compound & space group & functional & volume [Å³/atom] \\
\hline
rhombohedral tantalum arsenide & R3m & LAK & 18 \\
RhIr2 & I4/mmm & vdW-DF2 & 16 \\
Mg2Y2HgAu3 & I4mm & PET-MAD-S 1.6 (machine-learned potential) & 21 \\
tetragonal ScAgAu & I4mm & HSE06 hybrid DFT & 19 \\
orthorhombic HfNb₂C₂ & Immm & r2SCAN+SOC & 14 \\
rhombohedral Sn₃Ge₄S₃Se₄ & R3m & DFT (PBEsol) & 22 \\
Sr2PbSnO & P4/mmm & DFT (PBEsol) & 26 \\
trigonal TaMoCN & P-3m1 & PET-MAD-S 1.6 (machine-learned potential) & 11 \\